DFT results

r²SCAN+rVV10 gives an F atom (in F6Mo; bonded to Mo, and to Zn of the surface; one of 3 alike) of reacted MoF6 (turned into F6MoO (with O from the slab, on Zn)) on hydroxylated wurtzite ZnO(10-10) (OH_t 3.0 nm⁻², OH_br 3.0 nm⁻², H₂O 3.0 nm⁻²) (at a coverage of 0.75/nm²) (remark: other products may be lower) a bond length F-Mo of 2.04 Å, a bond length F-Zn (to the surface) of 2.17 Å and a height above the adsorbate-free surface's top heavy atom of 0.2 Å.